r2SCAN run on CaRuB (No. 129), neutral boron vacancy, vs. pure elements, 24 atoms/cell finished: formation energy E_f = 2.85 eV
HSE06 run on WRuCo2 (No. 123), neutral tungsten on the ruthenium site, vs. pure elements, 32 atoms/cell (remark: doubtful: it includes the strain energy of another functional's geometry) finished: formation energy E_f = 1.02 eV
PBEsol run on Ti5Cu3 (No. 123), neutral titanium on the copper site (site 2 of 2), 32-atom simulation cell, Cu-rich chemical potentials finished: formation energy E_f = 0.80 eV
r2SCAN+rVV10 run on SiAs2, neutral Si vacancy (site 2 of 2) in a sheet, 48-atom cell, As-rich (remark: doubtful: it includes the strain energy of another functional's geometry) finished: formation energy E_f = 2.21 eV
PBEsol run on Ti3WSi8 (No. 21), neutral titanium vacancy (site 1 of 2), vs. pure elements, 24 atoms/cell finished: formation energy E_f = 3.60 eV
BEEF-vdW run on CaAg2Cu9 (No. 12), neutral copper vacancy (site 2 of 3), vs. pure elements, 36 atoms/cell (remark: doubtful: it includes the strain energy of another functional's geometry) finished: formation energy E_f = 0.39 eV
PBEsol run on Ca3Au4Zn2In2 (No. 164), neutral indium on the gold site (3-fold site), vs. pure elements, 33 atoms/cell finished: formation energy E_f = 0.63 eV
HSE06 run on TaMnIrRh (No. 119), neutral manganese vacancy, vs. pure elements, 32 atoms/cell (remark: doubtful: it includes the strain energy of another functional's geometry) finished: formation energy E_f = 1.67 eV
HSE06 run on Ca2Pt3Cu (No. 166), neutral calcium on the platinum site, vs. pure elements, 24 atoms/cell (remark: doubtful: it includes the strain energy of another functional's geometry) finished: formation energy E_f = 2.57 eV
OFR2 run on Ba2Pd4AuSn3 (No. 115), neutral gold vacancy, vs. pure elements, 40 atoms/cell (remark: doubtful: it includes the strain energy of another functional's geometry) finished: formation energy E_f = 1.13 eV
r2SCAN+SOC run on Ti3TaRu2 (No. 123), neutral ruthenium on the titanium site (8-fold site), vs. pure elements, 24 atoms/cell finished: formation energy E_f = 2.89 eV
LDA run on ordered In0.5Ga0.5S0.25Te0.75 (No. 160), neutral tellurium vacancy (next to 6 In), vs. pure elements, 32 atoms/cell (remark: doubtful: it includes the strain energy of another functional's geometry) finished: formation energy E_f = 1.81 eV